Pd4Rh5 (I4/mmm, no. 139)
functional: DFT-PBEsol
density of states within about 0.2 eV of the Fermi energy: 1.967 states/eV per atom